| Formula | Case | Functional | Remark | Average bond length at the Sb sites [Å] | Effective co-ordination number of antimony | Average bond length at the Ti sites [Å] | Effective co-ordination number of titanium |
|---|---|---|---|---|---|---|---|
| substitutionally doped TiO2 (α-PbO2 prototype, 8 formula units) with Sb occupying 2 of the Ti sites and N occupying 2 of the O sites | lowest arrangement found, stress-free, space group Pc | r²SCAN+rVV10 | not checked against measurements; the α-PbO2-type cell's phonons weren't tested | 2.014 | 6 | 1.951 | 5.5 |